Simulation summary

Task: estimate the DFT-PBEsol result for BaCu₂Se₂ in Pnma.
Answer: reciprocal of the direction-averaged inverse hole effective mass 0.295 m0 and median of the energy distribution of optical transitions 3.639 eV